Formula  Symmetry  System  Functional  Remark  Single-spin-channel residual resistivity ρ0 (spin parallel to the initial magnetisation) [μΩ cm]  Spin-down residual resistivity (spin antiparallel to the initial moments) [μΩ cm]
Co  P63/mmc  randomly placed interstitial H atoms, 3.1 per 100 lattice sites, begun with parallel moments, atoms at rest, averaged over directions  r2SCAN + Kubo-Greenwood on PBEsol geometries  not checked against measurements; the extrapolation to zero broadening is over 20% unsure; may be somewhat high, as the method gives the perfect crystal a resistivity too; functionals differ widely on it; this functional tends to overestimate metals' moments  11  10